Computed values

EtOH adsorbed on fluorinated monoclinic HfO2(001), with 7.6 bridging F per nm², coverage 0.95 per nm², intact by r2SCAN+rVV10 (remark: one of several forms of this termination; the surface is metastable, as it has a lower form) -> shortest bond from adsorbate O to surface Hf 2.23 Å, shortest hydrogen bond (O-H···O, from the adsorbate's H to the acceptor) 1.92 Å, largest change in C-O bond length on adsorption 0.029 Å, largest change in O-H bond length on adsorption 0.024 Å, largest change in C-H bond length on adsorption -0.011 Å